| Crystal | Symmetry | Functional | Result |
|---|---|---|---|
| monoclinic Hf5TaC4 | C2/m, No. 12 | r²SCAN | spread of SC gap Δ(k) over the FS, r2SCAN 59 %; clean-limit coherence length (r2SCAN) 122 nm; London magnetic penetration depth of the defect-free crystal from r2SCAN 86 nm; λ⟨ω²⟩ (r2SCAN) 567 meV²; Allen-Dynes logarithmic average frequency ω_ln calculated with the r2SCAN functional 14.1 meV |
| tetragonal SrPtSn3 | I4mm, No. 107 | r²SCAN | shear modulus 22 GPa; E-modulus 61 GPa |